gaseous PHMe, name: hydrido(methyl)phosphorus by G0W0@ωB97X-D3(BJ)//ωB97X-D3(BJ) (remark: not checked against measurements) → binding energy of the occupied level numbered 7 from the HOMO, degenerate sets counted once 18.5 eV, binding energy of the occupied level numbered 8 from the HOMO, degenerate sets counted once 19.3 eV, binding energy of the occupied level numbered 9 from the HOMO, degenerate sets counted once 23.5 eV
SiBr₂Cl₂(ads) → SiBrCl₂(ads) + Br(ads) on HfSi(210) (Si termination, b < c < a setting) by RPBE//rev-vdW-DF2 → energy of the activated complex relative to the reactant in the gas phase 0.43 eV
near-interface interstitial H atom in the Al₂O₃-on-In₀.₅Ga₀.₅As(110) stack, 0.2 Å into the amorphous Al2O3 from interface 2, the lower (110) face of In0.5Ga0.5As against Al2O3, bonded to 1 As at charge +1, bonded to 1 Al + 1 Ga at charge -1 by TASK (remark: one site in one model; one charge is only metastable; the H stays a proton, with its electrons on the stack's own atoms; the same calculation in HSE06 missed its lab check) → ε(+1/0) − E_VBM, In₀.₅Ga₀.₅As 1.48 eV
tetragonal HfO₂:Mg,Nb (P42/nmc, 6.25% Mg and 12.5% Nb relative to all cations), stress-free, one quasi-random Hf26Nb4Mg2O64 cell by r²SCAN (remark: not checked against measurements; the tetragonal cell is distorted, and is tetragonal only on average) → minimum pseudocubic lattice parameter 5.037 Å, intermediate pseudocubic lattice constant 5.060 Å, pseudocubic long-axis length 5.207 Å
clean AlN(10-10) slab, surface Al atom (bonded to 3 N, and to F of the adsorbate; level with the adsorbate-free surface's top heavy atom; one of 4 alike) beside reacted MoF6 (split into F4Mo (on Al and N) and 2 × F (on Al)), coverage 1.08 per nm² by r²SCAN ΔSCF on r²SCAN+rVV10 geometries (remark: its lab check passed, but had no case like this; its calibration, in a metal, may not carry over; other products may be lower) → Al 2p3/2 binding energy (referenced to the vacuum level of the adsorbate-free surface, calibrated to one measured line) 78.10 eV
NiSi (nickel monosilicide) (space group Pnma), Sb_Si center by RPBE on r²SCAN geometries (remark: not checked against measurements) → defect formation energy of dissolved Sb, chemical potentials fixed by bulk Sb and bulk Si 1.59 eV
HCOO adsorbed on Ru(0001) precovered with 2.5 acac per nm², 1.59 nm² cell, acac: acetylacetonate by optB88-vdW//rev-vdW-DF2 (remark: the same calculation in rev-vdW-DF2 missed its lab check on clean surfaces; the clean surface's cell may differ in width) → ΔE_ads relative to the clean surface (positive = weaker adsorption) -0.17 eV
fcc Cu Σ7 (321)[-111] symmetrical tilt boundary containing W, one solute atom per 0.96 nm² by r²SCAN (remark: only its sign was checked against measurements) → change in Griffith work of interfacial separation per solute atom (Rice-Wang, negative if embrittling), solute kept at the site where cleavage finds it 1.01 eV, change in work of separation per unit area (solute left in its as-cleaved position) 0.17 J m⁻²
H:3C-SiC(001) (2×1 reconstruction), reaction AlCH3(g) + H* → AlH(CH3)* (insertion in a surface bond) at a surface Si atom, 1.52 nm² cell by ωB97M-V//r²SCAN+rVV10 (remark: not checked against measurements) → barrier height referenced to the adsorbed state 1.11 eV, transition-state energy relative to the separated reactants 0.71 eV, reverse barrier height E_b,rev 2.23 eV
non-crystalline SiO₂ with Si-CH₃ groups at 4.1 per nm², one impact of a neutral 15 eV Ar atom, incident along the normal, aimed at a point 0.1 Å from the middle of the widest gap between the top atoms, on a line that passes 1.83 Å from O 1.7 Å below the top and 1.53 Å from O 2.5 Å below the top, slab at 0 K, depths below the host's highest atom, negative above it by r²SCAN molecular dynamics (remark: the total energy wasn't well conserved; one trajectory, not a mean; a learned potential made the glass) → projectile kinetic energy E_k at time 1.3 fs 15.03 eV, projectile kinetic energy E_k at time 8.8 fs 14.96 eV, projectile kinetic energy E_k at time 16.3 fs 14.67 eV, projectile kinetic energy E_k at time 23.8 fs 13.90 eV, projectile kinetic energy E_k at time 32.8 fs 12.05 eV, projectile kinetic energy E_k at time 41.8 fs 9.83 eV
(0001) face of wurtzite-structure ZnO after hydroxylation, carrying 5.6 OH bridges per nm², surface O atom (bonded to H and Zn, and to Si of the adsorbate; 0.6 Å above the adsorbate-free surface's top heavy atom) beside intact adsorbed trisilylamine, coverage 0.92 per nm² by HSE06 ΔSCF on r²SCAN+rVV10 geometries (remark: its lab check passed, but had no case like this; the slab has an unscreened polarization field; the slab's own field lowers the top's lines by roughly 0.2 eV against the substrate's; at best metastable, as a reacted form is lower; a bond of the surface opens) → O 1s binding energy (referenced to the vacuum level of the adsorbate-free surface, calibrated to one measured line) 535.44 eV, O 1s binding energy shift relative to the substrate peak 2.33 eV
Si(110), with one H on each top Si atom, etch step (*Si)(*SiH)2Si• + F2(g) → (*Si)(*SiH)2SiF + F(g) (the dangling bond taking F from F2), 1.25 nm² cell by HSE06-D3(BJ)//r²SCAN+rVV10 (remark: this method missed its lab check on barriers; no saddle was found; other bonds change too; semilocal DFT tends to lower or remove radicals' barriers) → overall activation energy (maximum energy rise from any state to any later state, desorption included) 3.47 eV
the aqueous cleavage of the Si-N bond of Si(NH2)F2-NHSiH3 (a cluster model of silicon nitride) by two HF, 3 further explicit waters, etchant at 1 mol/L, its parts already together, an alternative to the lowest path found, associative path by r²SCAN-D4/SMD//B3LYP-D4 (remark: this method missed its lab check; rough, as a constrained structure stands in for a saddle; ωB97M-V's Si-N barriers are far below those from measured etch rates) → ΔG‡(25 °C, largest rise from reactants or any earlier minimum) 50.4 kJ/mol
Bi cluster with 5 atoms on Rh(111), lowest form found, unreacted with the surface by GGA-PBEsol (remark: the same calculation in r2SCAN+rVV10 missed its lab check; a larger cell may hold a lower, longer shape) → island binding energy per atom with respect to well-separated adatoms (> 0 if bound) -0.06 eV, binding energy of one atom to the rest of the adsorbed cluster, relative to an isolated adatom (positive if bound) -0.20 eV, per-atom atomization energy of the supported cluster, to free atoms and the bare surface 4.59 eV, ΔE of fission into supported clusters of size 3 and 2 -0.31 eV
AlF3, recoiling Al atom, α-AlF3 structure, bonded to 6 F, 176-atom cell at 0 K, kicked along [0.3 0.7 -1 0.59], 9° from pointing at a bonded neighbour, on a line that passes 0.3 Å from the F atom 1.8 Å ahead, one trajectory after a recoil of 67.5 eV by r²SCAN molecular dynamics → recoil atom kinetic energy after 406.86 fs 0.12 eV, recoil atom kinetic energy after 609.67 fs 0.19 eV
first transition state of H₃PO₄-mediated Si-O bond cleavage in water for Si(CH₃)(OH)₂-OSiH₃, a cluster representing low-k organosilicate glass (OSG), 6 further explicit waters, etchant at 1 mol/L, associative path; at this point: Si-O forms and 2 H transfers by B3LYP-D4/C-PCM → d(Si–O) for the bond to the leaving group 1.867 Å, magnitude of the imaginary frequency ν‡ 593 1/cm, interatomic distance r(Si-O) for the developing bond 1.871 Å, forming bond–leaving group bond angle 173 °
InGaZnO₄ (amorphous), reaction Ga-O + NH3 → Ga-NH2 + H-O of one molecule with one Ga-O bond, lowest found in a search over such bonds by rev-vdW-DF2 on r²SCAN+rVV10 geometries (remark: barely checked against measurements; a learned potential made the glass; probably about 0.2 eV too low, to judge by coupled cluster on molecules; the search is unsure in glasses with a metal) → E(TS) − E(free molecule) − E(empty glass) 0.42 eV
amorphous In-Ga-Zn oxide (In:Ga:Zn = 1:2:1), O atom (of those within 4 Å) whose 1s level changes most at interstitial H (charge -1) by LAK ΔSCF on r²SCAN geometries (remark: not checked against measurements; a learned potential made the glass; without the cell's charged background, about 0.2 eV higher per unit of positive charge; most sites include a lasting rearrangement of the glass; most sites probably have a lower form) → O 1s BE shift vs. the defect-free film's O mean (average of the 3 sites with 1 In, 1 Ga, and 1 Zn nearest neighbors) -0.32 eV
monoclinic zirconia, Hf_Zr–V_O, charge 0, on the O site with 4 Zr at 2.15 to 2.27 Å by r²SCAN (remark: such values missed their lab check) → initial-state O 1s core-level shift ΔE_B with respect to the perfect crystal for the atom at 4.2 Å from the defect centre -0.01 eV
ZrBr₃* → ZrBr₂* + Br* step on Al-terminated D0₂₃-ZrAl₃(110) by rev-vdW-DF2 → Zr-Br bond length in the transition state (breaking bond) 3.41 Å, rigid-slab imaginary frequency at the first-order saddle point, given as a positive number 46 1/cm, net Bader charge of the adsorbate at the transition state -0.84 e, ZPE difference between transition state and initial state -0.01 eV
outward N diffusion at Mo(111), the most weakly bound atom of an adsorbed layer of 5.8 N atoms/nm² (3 per cell), with the others left on the surface, from its most stable site 2.15 to 4.3 Å deep to that up to 2.15 Å deep by RPBE + harmonic transition-state theory on rescaled rev-vdW-DF2 geometries and vibrations (remark: not checked against measurements) → log₁₀(k/s⁻¹) at 200 °C 0.2, log₁₀(k/s⁻¹) at 300 °C 2.4, log₁₀(k/s⁻¹) at 400 °C 4.0
reaction SiH₂Cl₂* → SiH₂Cl* + Cl* on Si-terminated tetragonal WSi₂(112) precovered with 4.8 CH₃ per nm², 1.24 nm² cell by r²SCAN+rVV10//rev-vdW-DF2 (remark: not checked against measurements; the surface itself rearranges; the layer rearranges into a higher form than its reference, and a lower one may exist) → energy of reaction with all species adsorbed separately 0.48 eV
Zn₂SnO₄ (P₄₁₂₂) with Hf replacing 6.25% of the Zn atoms, i.e. 1.5×10²¹ Hf atoms per cm³, periodic array of neutral dopants, site beside 6 O, at the undoped r2SCAN lattice, site symmetry 2, no spin-orbit coupling by TASK on r²SCAN geometries (remark: not checked against measurements; another form is close in energy, and other methods may prefer it) → host-core-aligned shift of the valence band maximum (VBM) with doping -0.110 eV, Bloch character retained by the valence band edge 84 %, percentage contribution of hafnium to the valence band maximum (VBM) 0.2 %, doping-induced conduction band edge shift (aligned at the host cores) -0.183 eV, unfolded spectral weight of the conduction band minimum 99 %, proportion of the CBM wavefunction residing on Hf 1.2 %
anatase TiO₂(101) without adsorbates, reaction Ti(CH3COO)4* + 4 H* (on O) → Ti vacancy holding 4 H + Ti(CH3COO)4(g) at a top Ti atom (originally bonded to 5 O), 1.55 nm² cell by r²SCAN+rVV10 (remark: not checked against measurements; a state may be metastable; the last uptake includes an O atom's return to its site) → E_des of the etch product 3.65 eV
the aqueous cleavage of the Si-O bond of Si(OSiH3)2(OH)-OH (a cluster model of SiO2) by HF with HCl, 3 further explicit waters, etchant at 1 mol/L, its parts already together, associative path by B3LYP-D4/C-PCM (remark: this method missed its lab check) → increase in Gibbs energy at 25 °C across the pair of points setting the barrier in ωB97M-V 66.2 kJ/mol
zinc-blende ZnS (space group F-43m), interstitial H next to interstitial H, charge 0, atom: Zn with 4 S at 2.32 to 2.34 Å, 4.4 Å from the defect by HSE06 ΔSCF on r²SCAN geometries (remark: such values missed their lab check, which had only other elements) → Zn 2p core-electron binding energy shift (ΔCEBE) relative to the pristine lattice -0.03 eV
alpha-alumina, C_Al–V_Al, charge +2, spin 2, about C1 symmetry, nucleus: Al with 6 O at 1.83 to 2.01 Å, 1.86 Å from the atom with the most spin by DD-PBE0 on HSE06 geometries (remark: the ground state is unsure; the isotropic part lacks core polarization) → a_iso(²⁷Al) -7.38 MHz, axial part b of the aluminum-27 hyperfine interaction (A∥ = A_iso + 2b) 0.33 MHz
RuCp2 adsorbed on hydroxylated tetragonal SrTiO3(001), SrO-ended, with 3.3 OH that bridge two Sr and 3.3 lattice OH per nm², coverage 0.83 per nm², intact by r²SCAN+rVV10 (remark: the real surface's reconstruction is left out; the surface is metastable, as it has a lower form) → min. nonbonded d(H···Sr), H in adsorbate, Sr in surface 3.08 Å, maximum change in Ru–C bond length upon adsorption 0.020 Å
AlEt3 adsorbed on GaN(0001), with OH on three in four of the top Ga atoms and H2O on the rest, coverage 0.95 per nm², reacted: split into AlC4H11O (with OH from the surface, on O) and C2H5 (on Ga), 1 Al-C bond opened by ωB97M-V//r²SCAN+rVV10 (remark: not checked against measurements; the slab has an unscreened polarization field; counts from the monomer, though the vapour can be largely dimers; the surface is metastable, as it has a lower form; other products may be lower) → reactive adsorption energy from the gas (negative if exothermic) -1.81 eV
bare MgO(100), ligand transfer O* + COCl2 → O-COCl* + Cl*, which hands Cl to a top Mg atom (originally bonded to 5 O), 1.41 nm² cell by r²SCAN+rVV10 → ZPE correction to the adsorption energy before reaction 0.01 eV, difference in zero-point vibrational energy between the product and the separated reactants 0.05 eV
amorphous ternary oxide containing gallium and zinc in a mole ratio of 1 to 2, O atom (bonded to 1 Ga and 3 Zn; 3.79 Å from the defect) at an O vacancy holding two H (charge 0; as two H on metals; the missing O was bonded to 1 Ga and 3 Zn; nearest metals Zn at 2.0 Å, Ga at 2.2 Å, Zn at 2.3 Å, Zn at 2.3 Å and Ga at 3.3 Å) by r²SCAN (remark: not checked against measurements; a learned potential made the glass; with the core hole its sign may differ) → O 1s binding energy shift in the initial-state approximation, relative to the O mean in the pristine film 0.27 eV, O 1s BE shift (initial state only, same atom, defective minus pristine) 0.04 eV
adsorbate-free cubic-phase TaN(100) with structural distortion, surface Ta atom (bonded to 5 N, and to 2 N of the adsorbate; 0.5 Å below the adsorbate-free surface's top heavy atom) beside intact adsorbed N2, coverage 0.65 per nm² by PBEsol ΔSCF on r²SCAN+rVV10 geometries (remark: its lab check passed, but had no case like this; the thin slab distorts; the surface is metastable, as it has a lower form; the slab is probably too thin, so it may be 0.4 eV off) → Ta 4f7/2 binding energy shift relative to the substrate peak -0.08 eV